First-principles data

GaCo₃Fe₂ (Cmmm) by PET-OMat-S (machine-learned potential) → bulk modulus B0 176 GPa
InSiO₃ (P3̄1m), keeping the InGeO₃ lattice by DD-r2SCANH → calculated band gap 3.45 eV
Ga₄AlNP₄ (R3m) by hybrid DFT (HSE06) → calculated minimum direct band gap 0.920 eV
GeSiC₃ (Imm2), pressurized to 5 GPa by PET-OMat-S (machine-learned potential) → volume 9.9 A^3/atom
PtSrO₃ (Imma) by HSEsol → volume 12.1 A^3/atom
CrCo4Ga3 (P4/mmm) by DFT (r2SCAN) → E_f -0.12 eV per atom
Ti₃SbO₂ (P3̄m1), pressurized to 12 GPa by r2SCAN+SOC → density of states within about 0.2 eV of the Fermi energy 0.741 states/eV per atom
Ga₂PSb (P3m1) by hybrid DFT (HSE06) → volume 24.5 A^3/atom
Hg₂CsP (I4₁/amd) by DFT (r2SCAN) → volume 45.5 A^3/atom
Ir₄ScMg (F4̄3m) by DFT (PBEsol) → lowest zone-center optical phonon frequency (negative if imaginary) -33.69 cm⁻¹
Co₄Ru (I4/m) by DFT (r2SCAN) → density of states within about 0.2 eV of the Fermi energy 0.814 states/eV per atom, spin polarisation in the vicinity of the Fermi level -31.16 %, largest on-site spin moment 1.868 μB
Cu₃AsS₄ (Pm) by hybrid DFT (HSE06) → density of states within about 0.2 eV of the Fermi energy 0.247 states/eV per atom